Simulation summary

crystal & symmetry & system & method & remark & result & expt. \\
\hline
Mo3ReS5Se3 & P3m1 & -0.8% biaxial strain in the (0001) plane & PBE+D3(BJ) & - & density of states N(E) averaged over approximately E$_{F}$ ± 0.4 eV 0.250 states/eV per atom; spin polarization ratio near the Fermi energy 18.37 %; largest atomic spin magnetic moment 0.328 μB; energy difference ΔE with respect to the unstrained lattice 1.555 meV per atom; mean in-plane normal stress in the tension-positive convention -1.681 GPa & - \\
MgCuO2 (magnesium copper oxide) & P4mm & P = 4 GPa & LDA & doubtful & density of states N(E) averaged over approximately E$_{F}$ ± 0.4 eV 0.235 states/eV per atom & - \\
ZrWNi & Imma, #74 & AFM, alternating (010) planes & PBE & - & density of states N(E) averaged over approximately E$_{F}$ ± 0.4 eV 1.229 states/eV per atom; largest atomic spin magnetic moment 0.000 μB; total energy relative to the FM-initialised calculation 0.85 meV per Ni atom & - \\
TaNbN2 & Amm2 & - & PBE & - & density of states N(E) averaged over approximately E$_{F}$ ± 0.4 eV 0.091 states/eV per atom & - \\
Cr$_{2}$MnSb$_{3}$ & P$\bar{3}$m1, #164 & (0001) biaxial strain, ε = +1% & LDA & - & density of states N(E) averaged over approximately E$_{F}$ ± 0.4 eV 0.742 states/eV per atom; spin polarization ratio near the Fermi energy 4.64 %; largest atomic spin magnetic moment 2.709 μB & - \\
MnB$_{2}$ (manganese diboride) & P6/mmm, #191 & (0001) biaxial strain, ε = -1.6% & PBEsol & - & density of states N(E) averaged over approximately E$_{F}$ ± 0.4 eV 0.270 states/eV per atom; largest atomic spin magnetic moment 2.070 μB; energy difference ΔE with respect to the unstrained lattice 7.540 meV per atom; mean in-plane normal stress in the tension-positive convention -9.842 GPa & unstrained MnB2 (P6/mmm): ordered moment = 2.6 μB (for Mn, 77 K) \\
Be$_{2}$NiInAl$_{2}$ & Pm, #6 & under 12 GPa & LAK & - & density of states N(E) averaged over approximately E$_{F}$ ± 0.4 eV 0.291 states/eV per atom & - \\
LiNiSSe & P3m1, #156 & - & TPSS & - & density of states N(E) averaged over approximately E$_{F}$ ± 0.4 eV 0.595 states/eV per atom & - \\
Ti$_{2}$RuAl$_{3}$ & I$\bar{4}$m2, #119 & (001) biaxial strain, ε = +1.2% & PBE & - & density of states N(E) averaged over approximately E$_{F}$ ± 0.4 eV 0.551 states/eV per atom; energy difference ΔE with respect to the unstrained lattice 2.332 meV per atom; mean in-plane normal stress in the tension-positive convention 1.941 GPa & - \\
TaWMo$_{2}$Se$_{8}$ & Pmm2, #25 & (010) biaxial strain, ε = +2.25% & PBE+D3(BJ) & - & density of states N(E) averaged over approximately E$_{F}$ ± 0.4 eV 0.249 states/eV per atom; energy difference ΔE with respect to the unstrained lattice 13.06 meV per atom; mean in-plane normal stress in the tension-positive convention 4.562 GPa & - \\
Sb$_{8}$Se$_{3}$Te & P3m1, #156 & -3.6% biaxial strain parallel to (0001), zero out-of-plane strain & SCAN & doubtful & density of states N(E) averaged over approximately E$_{F}$ ± 0.4 eV 0.381 states/eV per atom & - \\
NbMo2ReS8 (niobium molybdenum rhenium sulfide) & P3m1 & under biaxial strain of +3% in the (0001) plane & rev-vdW-DF2 & - & density of states N(E) averaged over approximately E$_{F}$ ± 0.4 eV 0.384 states/eV per atom; spin polarization ratio near the Fermi energy 2.87 %; energy difference ΔE with respect to the unstrained lattice 22.26 meV per atom; mean in-plane normal stress in the tension-positive convention 6.543 GPa & - \\
ScB2As3 & P-3m1 & - & PBE+D3(BJ) & - & density of states N(E) averaged over approximately E$_{F}$ ± 0.4 eV 0.528 states/eV per atom & - \\
TiTaWCo$_{9}$ & P3m1, #156 & +1.2% uniaxial strain parallel to [0001] & r2SCAN & - & density of states N(E) averaged over approximately E$_{F}$ ± 0.4 eV 0.840 states/eV per atom; energy difference ΔE with respect to the unstrained lattice 2.240 meV per atom; uniaxial stress (+ tensile, − compressive) 5.503 GPa & - \\
W2Mo2GeSi7 & P4mm & - & r2SCAN & - & density of states N(E) averaged over approximately E$_{F}$ ± 0.4 eV 0.098 states/eV per atom & - \\
TiNi15Al4 & P4/mmm & - & PBEsol & doubtful & density of states N(E) averaged over approximately E$_{F}$ ± 0.4 eV 0.793 states/eV per atom & - \\
Cu2CoSiS4 & I-42m & at 10 GPa & PBEsol & - & density of states N(E) averaged over approximately E$_{F}$ ± 0.4 eV 0.432 states/eV per atom; largest atomic spin magnetic moment 1.709 μB & - \\
Ti$_{3}$MoS$_{8}$ & P$\bar{6}$m2, #187 & at the lattice parameters of W$_{3}$MoS$_{8}$ & LDA & - & density of states N(E) averaged over approximately E$_{F}$ ± 0.4 eV 0.303 states/eV per atom & - \\
NbSeTe & P3m1, #156 & (0001) biaxial strain, ε = +0.75% & PBE+D3(BJ) & doubtful & density of states N(E) averaged over approximately E$_{F}$ ± 0.4 eV 0.751 states/eV per atom & - \\
TaVS$_{5}$ & P2/m, #10 & - & PBE & - & density of states N(E) averaged over approximately E$_{F}$ ± 0.4 eV 0.474 states/eV per atom & - \\
C14 TiMn$_{2}$ & - & - & PBEsol & - & density of states N(E) averaged over approximately E$_{F}$ ± 0.4 eV 1.281 states/eV per atom & - \\
Hf3Al3C5 & P63/mmc & -0.5% biaxial strain in the (0001) plane & PBE & - & density of states N(E) averaged over approximately E$_{F}$ ± 0.4 eV 0.083 states/eV per atom; energy difference ΔE with respect to the unstrained lattice 0.951 meV per atom; mean in-plane normal stress in the tension-positive convention -2.580 GPa & - \\
Ta2Al3C4 & P63/mmc & - & PBE & - & density of states N(E) averaged over approximately E$_{F}$ ± 0.4 eV 0.137 states/eV per atom & - \\
Hf$_{3}$Mo$_{3}$CN$_{5}$ & P3m1, #156 & at the lattice parameters of Ti$_{3}$Mo$_{3}$CN$_{5}$ & AM05 & - & density of states N(E) averaged over approximately E$_{F}$ ± 0.4 eV 0.388 states/eV per atom & - \\